Pt5PdFe3Mn (Pmm2)
functional: MACE-MPA-0 (machine-learned potential)
remark: not the ground state
bulk modulus B0: 197 GPa